Calculated properties

Within DFT (PBE), CCrS (100) (Pmn2$_1$) (5.8 Å thick layer) (remark: doubtful: it includes the strain energy of another functional's geometry) is found to have a surface energy of 0.48 J/m².